[r²SCAN+U+V (U and V by linear response)] Ag3NiF6 in P2_1/c, #14, element: Ag: fundamental gap from Hubbard-corrected r2SCAN (r2SCAN+U+V) = 1.04 eV